First-principles data

compound, symmetry, method, calculated bandgap [eV]
Ge2S3F2, P21/c, r2SCAN, 3.48